First-principles data

Formula	Symmetry	Case	Method	Remark	Result	experimental value
NpNi2Ge2	P4/mmm	+1.5% [001] uniaxial strain	PBEsol	doubtful	axial stress under uniaxial loading (tensile positive) 0.577 GPa	-
Sn4Si7C	Pm	(010) biaxial strain, ε = -2%	r2SCAN	-	a 6.831 Å; lattice parameter b 4.037 Å; unit-cell parameter c 9.507 Å; ρ 4.330 g/cm^3; ⟨dNN⟩ 2.298 Å; shortest bond length from C to its first coordination sphere 1.891 Å	-
K6OSe2	P-3m1	+4.5% [1-100]/[0001] shear strain	HSE06	-	⟨dNN⟩ 2.744 Å; shortest bond length from K to its first coordination sphere 2.575 Å; largest K–ligand distance in the first coordination shell 2.578 Å	-
Pd2Pt2Al	I4/mmm	+3% uniaxial strain along [100]	PBEsol	-	cell volume per atom 14.5 Å³ per atom	-
InAl5B2N8	P3m1	-	WC	doubtful: it includes the strain energy of another functional's geometry	formation energy -1.14 eV atom⁻¹	-
Zr4SnC2Se	P-6m2	-	MACE-MPA-0 (machine-learned potential)	-	formation energy -1.01 eV atom⁻¹	-
WAu7	I4/mmm	-	r2SCAN	doubtful: it includes the strain energy of another functional's geometry	formation energy 0.32 eV atom⁻¹	-
InFeIr2	Fm-3m	-	r2SCAN	-	magnetic moment per atom 1.15 μB/atom	-
CrV2MoN4	P3m1	P3m1 order with 4% unlike pairs	PBEsol	-	cell volume per atom 8.6 Å³ per atom	-
In4NPAs2	P3m1	at 4 GPa	r2SCAN	-	volume change -5.062 %	-
bismuth disulfide	C2/m	-	HSE06+D3	-	cell volume per atom 27.6 Å³ per atom	-
Nb2Rh2TlSb	I-42d	-	PET-OMAD-S (machine-learned potential)	-	minimum optical phonon frequency ω_min at the Γ point (imaginary modes negative) 70.94 cm⁻¹	-
K3Na2AuO2Te	P-4m2	(001) biaxial strain, ε = -1%	r2SCAN+D4	-	harmonic mean of the directional hole effective masses 1.470 m_0; E_strain 0.981 meV per atom; direction-averaged in-plane stress σip (positive for tension) -0.606 GPa	-
Ni2Fe3Co2	Imm2	-	MEAM (force field)	without LO-TO splitting	highest-frequency Γ mode without LO–TO splitting 287 cm⁻¹	-
Pb2ZnSn3S6	C2/m	-	r2SCAN	-	CBM effective mass 0.17 m_0	-
LaPdAl	P-6m2	-	r2SCAN	-	density of states within about 0.2 eV of the Fermi energy 0.761 states/eV per atom; ⟨vF⟩ 4.651 10⁵ m/s	-
La2Rh4FeP3	P-4m2	-	HSE03	-	magnetic moment per atom 0.33 μB/atom	-
lead(II) oxide	Fm-3m	-	LAK	doubtful: the gap is so narrow that the bands may be crossed or inverted	computed E_gap 0.14 eV	PbO (α-PbO litharge, tetragonal, P4/nmm): band gap = 1.92 eV
half-Heusler MgCuSb	-	ε_biax = +3% in the (001) plane, all other strains zero	r2SCAN	without LO-TO splitting	highest-frequency Γ mode without LO–TO splitting 201 cm⁻¹	-
VRu3	I4/mmm	-	N12	-	density of states within about 0.2 eV of the Fermi energy 1.139 states/eV per atom; ⟨vF⟩ 4.180 10⁵ m/s	-
Co5Pd2Ni	R3m	-	WC	doubtful: the average over energy may be far from the value at the Fermi level itself, and can even change the other way	density of states within about 0.2 eV of the Fermi energy 1.087 states/eV per atom	-
Li3SeH	Pm-3m	-	PBEsol	-	harmonic mean of the directional hole effective masses 0.439 m_0	-
CaWSe4	I41/a	-	mBJ	-	computed Eg^dir 0.859 eV	-
Ge6SiC	P3m1	-	LDA	-	density of states within about 0.2 eV of the Fermi energy 0.092 states/eV per atom	-